PET-OMAD-S+D3(BJ) (machine-learned potential) run on kesterite-type CuLi2PS4 finished: elastic stiffness coefficient c44 = 29.31 GPa, max. Γ phonon freq. (computed cell) = 521.1 cm⁻¹, ν_VRH = 0.351, polycrystalline longitudinal sound velocity = 5.203 km/s, S-wave velocity of the polycrystalline material = 2.494 km/s, elastic Debye temperature θD = 322.1 K
LDA run on half-Heusler NiTiSi finished: elastic stiffness coefficient c44 = 113.9 GPa, ν_VRH = 0.258, polycrystalline longitudinal sound velocity = 7.707 km/s, S-wave velocity of the polycrystalline material = 4.400 km/s, elastic Debye temperature θD = 609.3 K
PET-OMAD-S (machine-learned potential) run on InV2 (space group I4/mmm, tetragonal) finished: elastic stiffness coefficient c44 = 88.08 GPa, ν_VRH = 0.284, polycrystalline longitudinal sound velocity = 5.447 km/s, S-wave velocity of the polycrystalline material = 2.991 km/s, elastic Debye temperature θD = 397.6 K
PET-OMat-S (machine-learned potential) run on Pd2TaP2 (space group P-3m1, trigonal) finished: elastic stiffness coefficient c44 = 67.32 GPa, ν_VRH = 0.358, polycrystalline longitudinal sound velocity = 4.988 km/s, S-wave velocity of the polycrystalline material = 2.345 km/s, elastic Debye temperature θD = 312.6 K
PBEsol run on Al5N2P3 (space group R3m, rhombohedral) finished: elastic stiffness coefficient c44 = 41.89 GPa, ν_VRH = 0.300, empirically predicted hardness HV = 7.438 GPa, polycrystalline longitudinal sound velocity = 8.080 km/s, S-wave velocity of the polycrystalline material = 4.321 km/s, elastic Debye temperature θD = 569.0 K
PET-MAD-S 1.6 (machine-learned potential) run on MgAgP (space group P4/nmm) finished: elastic stiffness coefficient c44 = 36.98 GPa, ν_VRH = 0.315, polycrystalline longitudinal sound velocity = 5.048 km/s, S-wave velocity of the polycrystalline material = 2.624 km/s, elastic Debye temperature θD = 335.9 K
SevenNet-0 (machine-learned potential) run on AgSrP (space group P-6m2, hexagonal) finished: elastic stiffness coefficient c44 = 16.09 GPa, ν_VRH = 0.350, polycrystalline longitudinal sound velocity = 4.063 km/s, S-wave velocity of the polycrystalline material = 1.949 km/s, elastic Debye temperature θD = 226.3 K
PET-OMat-S+D3(BJ) (machine-learned potential) run on GeSi4C4Sn (space group I-4, tetragonal) finished: elastic stiffness coefficient c44 = 154.0 GPa, ν_VRH = 0.193, empirically predicted hardness HV = 18.45 GPa, polycrystalline longitudinal sound velocity = 8.466 km/s, S-wave velocity of the polycrystalline material = 5.224 km/s, elastic Debye temperature θD = 728.9 K